DFT results

DFT (PBE) run on Si4GeC3 (space group P-43m) (remark: doubtful) finished: average DOS within approximately ±0.4 eV of the Fermi level = 0.112 states/eV per atom